Calculations on the reaction Si-OH + CH3OH → Si-OCH3 + H2O of one molecule with one Si-OH bond in amorphous SiO2 with one OH group to six Si (modelled as Si36O75H6) (at one 1.61 Å bond picked as typical, with the attacked Si bonded to 4 O, and the leaving O to 1 H and 1 Si at an angle of 122° to the bond) with transition-state theory on r2SCAN+rVV10 (remark: not checked against measurements; the glass is a bond-switching model; the highest of 2 saddles; no tunnelling or back reaction) yield a log10 of the prefactor in s⁻¹ (including the zero-point term, 25 °C) of 12.0, a log10 of the rate constant in s⁻¹ (once the molecule is beside the bond, 400 °C) of 3.0, a log10 of the rate per bond in s⁻¹ (in equilibrium with the gas at 1 bar, 400 °C) of -5.2, a log10 of the prefactor in s⁻¹ (including the zero-point term, 400 °C) of 12.1, a log10 of the rate constant in s⁻¹ (once the molecule is beside the bond, 900 °C) of 6.9 and a log10 of the rate per bond in s⁻¹ (in equilibrium with the gas at 1 bar, 900 °C) of -1.4.
Calculations on HfH(cyclo[CCHCHCHCH])Cp adsorbed on Hf/N-terminated HfN(100) with rev-vdW-DF2 yield a shortest bond from adsorbate Hf to surface N of 2.36 Å, a shortest bond from adsorbate Hf to surface Hf of 3.34 Å, a shortest bond from adsorbate C to surface Hf of 2.24 Å, a shortest bond from adsorbate H to surface Hf of 2.04 Å, a longest Hf-C bond length within the adsorbate of 2.59 Å and a longest C-C bond length within the adsorbate of 1.45 Å.
Calculations on a N$_{O}$ center in rhombohedral LaAlO$_{3}$ (R$\bar{3}$c, no. 167) (overall spin moment 1 μB when the defect charge is +2, 2 μB when it is +1, metastable arrangement when it is +1) with HSE06 hybrid DFT (remark: one charge is never the lowest (negative U); a lower electronic state was found; such barriers missed their lab check, and real ones can be far lower) yield a classical capture barrier from the configuration-coordinate curves (hole capture at charge +1) of 2.41 eV.
Calculations on In2O3 (Ia-3) with I on 4.17% of the O sites (1.9×10²¹ cm⁻³) (periodic array of neutral dopants, at the undoped r2SCAN lattice, no spin-orbit coupling) with r2SCAN meta-GGA (remark: the same calculation in HSE06 missed its lab check) yield a theoretical change in the band gap (undoped host with as many electrons in jellium) of -0.041 eV, a rise of the absorption edge (undoped host with as many electrons in jellium) of 1.685 eV, an optical effective mass (undoped host with as many electrons in jellium) of 0.462 m_e and a unscreened plasma energy (undoped host with as many electrons in jellium) of 2.39 eV.
With HISS, we obtain for a Pd$_{Al}$ center in wurtzite AlN (P6$_{3}$mc, no. 186) (total spin moment of 1 μB in the -2 charge state and 0 μB in the -3 charge state) a mass-weighted displacement ΔQ between the charge states (-2/-3) of 4.15 amu^½ Å and a largest displacement of an atom between the charge states (-2/-3) of 0.35 Å.
With HSE06 hybrid DFT, we obtain for an O vacancy in amorphous In-Mg oxide (In:Mg = 5:1) (mean over 10 sites with 3 In + 1 Mg around the O site, Fermi level at the conduction band minimum, against ½O2) (remark: a learned potential made the glass; not checked against measurements) a formation energy (charge +2) of 2.39 eV.
With r2SCAN meta-GGA, we obtain for an O atom (bonded to 3 Ga; 2.87 Å from the defect) at an O vacancy (charge +2; the missing O was bonded to 2 Ga and 1 Zn; nearest metals Ga at 2.0 Å, Ga at 2.1 Å, Zn at 2.5 Å, Ga at 3.6 Å and Zn at 3.7 Å) in amorphous ternary oxide containing gallium and zinc in a mole ratio of 5 to 1 (remark: such values missed their lab check; a learned potential made the glass) a quadrupole coupling C_Q of ¹⁷O of 4.67 MHz and a field-gradient asymmetry η of 0.63.
Calculations on a ZrSSe monolayer (S-Zr-Se from the bottom) on HfSe$_{2}$, the upper layer displaced by 7/12 of the long diagonal of the cell relative to AbC CaB stacking (in-plane positions lettered from the bottom up, anions as capitals, layers strained to match, AbC AbC corresponds to 1/3) with r2SCAN+rVV10 (remark: not checked against measurements) yield an energy relative to AbC AbC stacking of 26.39 meV per unit cell, an interlayer spacing between the facing atomic planes of 3.221 Å and an electrostatic potential step (vacuum above minus below) of -110.1 mV.
With harmonic transition-state theory on optB88-vdW//rev-vdW-DF2, we obtain for the reaction Mo(PhEt)2* → Mo(cyclo[C(CHCH3)CHCHCHCHCH])(PhEt)* + H* on Mo(321) precovered with 9.0 NH per nm² (1.67 nm² cell, PhEt: ethylbenzene) (remark: the same calculation in rev-vdW-DF2 missed its lab check on clean surfaces' barriers; the layer rearranges into a higher form than its reference, and a lower one may exist; the search may have missed a lower arrangement of the layer; may be too fast, as any rise to the separated fragments isn't counted) a log10 of the forward rate constant in s⁻¹ (200 °C) of -4.7, a log10 of the forward rate constant in s⁻¹ (300 °C) of -1.9, a log10 of the forward rate constant in s⁻¹ (400 °C) of 0.1 and a log10 of the reaction probability per collision from the gas (300 °C, if the layer doesn't block it) of -12.4.
With rev-vdW-DF2, we obtain for SiH4 adsorbed on Ir(111) precovered with 2.5 Me-amd per nm² (1.61 nm² cell, Me-amd: N,N'-dimethylacetamidinate) (remark: a pose with a barely broken bond is lower; an adsorbed state may be short-lived; only a state on top of the layer, and a chemisorbed one may have been missed; it may split as it lands) a net Bader charge on the adsorbate of -0.01 e, a work function change on adsorption of 0.10 eV and a highest harmonic wavenumber of the adsorbate of 2173 cm-1.
Calculations on a C atom (in C5HCuF6O2; bonded to H and 2 C) of the adsorbed product of the step O-H* + Cu(hfac)2 → O-Cu(hfac)* + Hhfac on α-cristobalite SiO$_{2}$(101) slab with single (Q3) silanols at a coverage of 4.9 nm⁻² (areal coverage of 0.61 per square nanometer) with HSE06 ΔSCF on r2SCAN+rVV10 geometries (remark: not checked against measurements; the product may have lower forms) yield a core-level C 1s binding-energy shift (relative to C bonded to 4 H in gaseous CH4) of 0.42 eV.
Calculations on the dissociation of adsorbed SiCl$_{2}$I into adsorbed SiCl$_{2}$ and I on Mo/Si-terminated tetragonal MoSi$_{2}$(110) with optB88-vdW//rev-vdW-DF2 (remark: not checked against measurements) yield a reaction energy (each species adsorbed separately) of -0.03 eV.
Calculations on the reaction H2(g) → H* + H* (dissociative adsorption) at the two atoms of one dimer (bare As and bare As) on pristine AlAs(001) c(4×4)β (central member of a block of dimers, supercell area 1.28 nm²) with transition-state theory on r2SCAN+rVV10 (remark: this method missed its lab check on barriers) yield a log10 of the rate of crossing the barrier in s⁻¹ (from the gas at 1 Torr, per free site, 400 °C) of -11.1, a log10 of the rate of crossing the barrier in s⁻¹ (from the gas at 1 Torr, per free site, 550 °C) of -8.3 and a log10 of the rate of crossing the barrier in s⁻¹ (from the gas at 1 Torr, per free site, 700 °C) of -6.4.
With HSE06 hybrid DFT, we obtain for Ru on Al's site in InAl3As4 (P-43m) (an ordered alloy, with the pure elements as reservoirs) (remark: a hybrid suits this metal reservoir poorly; not checked against measurements) a formation energy with Fermi level in mid gap of 2.57 eV, a most stable charge with Fermi level in mid gap of 0.00 e, a formation energy with Fermi level at valence band top (charge +1) of 1.88 eV, a formation energy with Fermi level at valence band top (charge 0) of 2.57 eV, a formation energy with Fermi level at valence band top (charge -1) of 3.97 eV and a formation energy with Fermi level at valence band top (charge -2) of 5.83 eV.
Calculations on an O atom (bonded to 3 Ga; 3.25 Å from the defect) at interstitial H (charge -1; as a hydroxyl; nearest metals Ga at 2.5 Å, Ga at 2.5 Å, Ga at 2.8 Å, Ga at 2.9 Å and Ga at 3.1 Å) in amorphous Ga2O3 with LAK on r2SCAN geometries (remark: such values missed their lab check; a learned potential made the glass; metals trap two of the electrons) yield a quadrupole coupling C_Q of ¹⁷O of 5.69 MHz.
Calculations on F on O's site next to Ga on Mg's site in MgO (Fm-3m) (charge +1, spin 1/2, about C4v symmetry, nucleus: Mg with 6 O at 2.07 to 2.11 Å, 4.24 Å from the atom with the most spin, mean of 4 alike) with PBEsol on HSE06 geometries (remark: this charge is never the stable one; the isotropic part lacks core polarization) yield an isotropic ²⁵Mg hyperfine coupling a of -6.25 MHz and an axial ²⁵Mg hyperfine coupling b (A∥ = a + 2b) of -0.30 MHz.
With PBE0-D3(BJ)//ωB97X-D3(BJ), we obtain for the gas-phase ligand-exchange reaction SiBr$_{4}$ + GeH$_{4}$ → SiHBr$_{3}$ + GeH$_{3}$Br (remark: not checked against measurements) a reaction enthalpy at 298 K of 6.2 kJ/mol.
Calculations on the etch step (*N)SiF3 + HCl(g) → *NH + SiClF3(g) (HCl breaking the last Si-N back bond; once the site has reacted with 2 HF) on non-crystalline Si$_{3}$N$_{4}$ with surface concentrations [NH$_{2}$] = 4.3 nm⁻² and [NH] = 4.3 nm⁻² (scission of the 1.68 Å bond at the Si with starting bonds Si-F 1.57, 1.58, 1.59 Å and Si-N 1.68 Å, in-plane cell area 1.16 nm²) with RPBE//r2SCAN+rVV10 (remark: r2SCAN+rVV10 missed its lab check on barriers; a higher saddle may lie on the way; its edge-sharing tetrahedra may be unusually reactive; one patch of a glass that a learned potential made; one site of one small amorphous model; the reference surface relaxed to a lower form; the surface is metastable, as it has a lower form) yield a transition-state energy (relative to the separated reactants) of 2.74 eV and a reverse barrier (from the adsorbed products) of 2.95 eV.
Calculations on the Be$_{Ga}$-B$_{Ga}$ associate in hexagonal GaN (charge 0, Cs symmetry, local vibrational mode: the 8th highest of 11, in a phonon gap) with r2SCAN meta-GGA (remark: its lab check passed, but had no case like this) yield a harmonic wavenumber of 451 cm-1 and a harmonic wavenumber (¹⁰B in place of ¹¹B at the defect's B) of 452 cm-1.
With HSE06 on r2SCAN geometries, we obtain for an O atom (bonded to 3 In; 2.52 Å from the defect) at an O vacancy with one H 2.1 Å away (charge -1; as H on metal; the missing O was bonded to 3 In; the metals nearest to the vacant site are In at 1.6 Å, In at 1.8 Å, In at 2.1 Å, In at 3.6 Å and In at 3.8 Å) in amorphous-phase In$_{2}$O$_{3}$ (remark: such values missed their lab check; a learned potential made the glass; it may ionize in a larger cell; metals trap two of the electrons, and in HSE06 such forms are almost never as stable as charge +1) a quadrupole coupling C_Q of ¹⁷O of 5.46 MHz.
Calculations on P42/nmc-phase HfO$_{2}$ with 3.12% Sr cation substitution, charge-compensated by vacancies on 1.56% of O sites, plus uncompensated vacancies on another 1.56% of O sites (0 GPa, Hf$_{31}$SrO$_{62}$ quasirandom supercell, single configuration) with r2SCAN+rVV10 (remark: not checked against measurements; the tetragonal cell is distorted, and is tetragonal only on average) yield a Hill bulk modulus of 216 GPa and a Hill shear modulus of 86 GPa.
Calculations on the saddle point of the gas-phase HfCl$_{4}$ + CH$_{3}$C(O)OH → Hf(CH$_{3}$C(O)O)Cl$_{3}$ + HCl protolysis step (singlet PES) with ωB97X-D3(BJ) yield a magnitude of the imaginary frequency of 669 cm-1 and a total Hirshfeld charge on the first reactant's atoms of -0.10 e.
With PBEsol ΔSCF on r2SCAN+rVV10 geometries, we obtain for a C atom (in C8H24N4Ta; bonded to 3 H and N; C-N 1.47 Å; one of 6 alike) of the adsorbed product of the step Ta(NMe2)5 → Ta(NMe2)4* + NMe2* on clean anatase TiO$_{2}$(101) (areal coverage of 0.86 per square nanometer) (remark: not checked against measurements; the product may have lower forms) a core-level C 1s binding-energy shift (relative to C bonded to 3 H and N in gaseous Ta(NMe2)5) of 0.05 eV.
With r2SCAN-D4//ωB97X-D3(BJ), we obtain for the gas-phase dissociation Co(CO)(NO)(thf) → Co(CO)(thf) + NO (thf: tetrahydrofuran) (remark: not checked against measurements) a bond dissociation energy at 0 K of 2.34 eV.
With HISS, we obtain for N on Si's site near the interface of SiO2 on Si(001) (model 3) (d$_{int}$ = 7.3 Å (in Si, from interface #1)) (remark: one site in one model; shallow levels aren't counted) a stable charge with the Fermi level at the VBM of Si of 1 e and a stable charge with the Fermi level at the CBM of Si of -1 e.
Calculations on a Be$_{Al}$ center in TiAl$_{3}$ (I4/mmm, no. 139) (lowest-energy inequivalent site) with r2SCAN meta-GGA yield a Bader charge of Be of 0.14 e, a magnetic moment of Be of 0 μB, a relaxation volume of -5.3 Å³, a shortest Be-Al distance of 2.62 Å and a shortest Be-Ti distance of 2.87 Å.
Calculations on the reaction Rh(acac)(cod)* → Rh(cyclo[CH2CH2CHCHCH2CHCHCH])(acac)* + H* on Rh(111) precovered with 7.6 O per nm² (1.57 nm² cell, acac: acetylacetonate, cod: 1,5-cyclooctadiene) with harmonic transition-state theory on rev-vdW-DF2 (remark: this method missed its lab check on clean surfaces' barriers; the layer has a lower arrangement that the search missed; the layer rearranges into a higher form than its reference, and a lower one may exist; the search may have missed a lower arrangement of the layer; may be too fast, as any rise to the separated fragments isn't counted) yield a log10 of the reaction probability per collision from the gas (300 °C, if the layer doesn't block it) of -5.5.
Calculations on initially bare Ag(111), after adsorbing 1.2 O per nm² (0.86 nm² cell) with r2SCAN+rVV10 yield a mean Bader charge (added O bonded to 3 Ag, in an fcc hollow) of -0.94 e and a mean O-Ag bond length (added O bonded to 3 Ag, in an fcc hollow) of 2.118 Å.
With rev-vdW-DF2, we obtain for SiH$_{3}$Cl on Ni/Si-terminated NiSi(111) + 1.3 iPr-amd/nm² precoverage (1.54 nm² cell, iPr-amd: N,N'-diisopropylacetamidinate) (remark: an adsorbed state may be short-lived) a Si-H bond length within the adsorbate of 1.49 Å and a Si-Cl bond length within the adsorbate of 2.10 Å.
With HSE06 hybrid DFT, we obtain for Fe substituting for Ga, with H added, near the a-SiO$_{2}$/a-InGaZnO$_{4}$ interface (2.6 Å deep in a-InGaZnO$_{4}$, measured from interface 1) (remark: one site in one model; not checked against measurements) a passivation reaction energy (negative if exothermic) exchanging atoms with H2 molecules (Fermi level at mid-gap of amorphous InGaZnO4) of -2.01 eV.
Calculations on interstitial O near the amorphous Al$_{2}$O$_{3}$/β-Ga$_{2}$O$_{3}$($\bar{2}$01) interface (0.7 Å into the β-Ga2O3 from interface 1, bonded to 3 Ga at charge +1, bonded to 3 Ga at charge -2) with HSE06 hybrid DFT (remark: one site in one model; the defect moves or rebonds away from this site; its depth differs with its charge; this method missed its lab check) yield an effective correlation energy U (charge 0) of 2.55 eV.
With r2SCAN ΔSCF on HSE06 geometries, we obtain for an O atom (bonded to 1 H at 0.98 Å, 2 Al at 1.97 to 2.08 Å and 1 Ga at 1.98 Å; bonded to the added H; 0.8 Å into the amorphous Al2O3 from the interface at the Ga face (0001) of GaN) at an O vacancy with added 2 H (charge +2; 0.9 Å into the amorphous Al2O3 from the interface at the Ga face (0001) of GaN) in a stack of Al$_{2}$O$_{3}$ film on the GaN(0001) substrate (remark: atoms' shifts narrowly missed their lab check; one small model of the interface; the glass has partly ordered) a core-level O 1s binding-energy shift (relative to the mean line inside the amorphous Al2O3 without the defect) of 2.42 eV.